[CCSD(T)//PBE0-D3(BJ)] the gas-phase reaction GaCl2(Me-amd) → GaCl(Me-amd) + Cl, Me-amd: N,N'-dimethylacetamidinato (remark: not checked against measurements): BDE at 298 K = 439.7 kJ mol⁻¹
[LDA] 4L MoS2 (AbA/BcB/CaC/AbA), stacking written from the bottom layer up, anion sites capitalized, field D/ε0 applied normal to the layers, positive toward the top, no relaxation in the field, top vacuum referenced to bottom vacuum after subtracting the applied potential ramp (remark: not checked against measurements): electrostatic potential jump at a displacement field of 2 V/nm = 3917.2 mV
[ωB97M-V//ωB97X-D3(BJ)] dissociative ionization of gaseous B(CF3) by electron impact yielding B⁺ + CF3 + 2 e⁻ (remark: not checked against measurements): thermochemical threshold at 0 K = 11.70 eV
[transition-state theory on optB88-vdW//r2SCAN+rVV10] Si(100)-(2×1), with one H on each dimer atom, carrying the product of Si-H* + MoCl5 → Si-MoCl4* + HCl, H2 adsorbed, A = 1.18 nm² per cell (remark: not checked against measurements): base-10 logarithm of the rate constant for desorption of the intact molecule in s⁻¹ at 150 °C = 12.2, base-10 logarithm of the rate constant for desorption of the intact molecule in s⁻¹ at 250 °C = 12.1, base-10 logarithm of the rate constant for desorption of the intact molecule in s⁻¹ at 350 °C = 12.1, base-10 logarithm of the rate constant for desorption of the intact molecule in s⁻¹ at 450 °C = 12.0
[harmonic transition-state theory on optB88-vdW//rev-vdW-DF2] the reaction Ru(CF3C(O)CC(CF3)O)(hfac)* → Ru(hfac)* + CF3C(O)CC(CF3)O* on Ru(0001), hfac: hexafluoroacetylacetonate (remark: the same calculation in rev-vdW-DF2 missed its lab check on barriers; the barrier may be too low, as DFT didn't follow the whole path; DFT didn't follow the whole path): 200 °C forward rate constant, log10(k/s⁻¹) = 3.4, 300 °C forward rate constant, log10(k/s⁻¹) = 5.2, 400 °C forward rate constant, log10(k/s⁻¹) = 6.4, log10 of the backward rate constant in site⁻¹ s⁻¹ at 300 °C and unit coverages = 7.2
[RPBE on r2SCAN geometries] W-site vacancy in a-W39Si23N38, averaged over the different sites (remark: not checked against measurements; a learned potential made the glass; sites were chosen for an easy hop of the host's atom): E_m (adjacent W atom into the vacancy) = 1.28 eV
[HSE06] V_O–2H complex near the interface of a-Al2O3 on a-InGaZn4O7, 0.2 Å into the a-InGaZn4O7 from interface 2 (remark: one site in one model; a lower structure may be missing; the passivant doesn't stay bonded at the defect; includes a wider rearrangement of the stack; not checked against measurements): energy change on passivation, atoms exchanged with H2 molecules, Fermi level at midgap of amorphous InGaZn4O7 (negative if exothermic) = -3.38 eV
[rev-vdW-DF2 on r2SCAN+rVV10 geometries] P-doped amorphous SiO2 (PSG) with eight Si atoms for every P atom (simulation cell Si32P4O74), one CO molecule (remark: not checked against measurements; the glass is a bond-switching model): solution energy E_sol at the lowest-energy site (gas-phase reference, negative = bound, median over 5 simulation cells) = -0.26 eV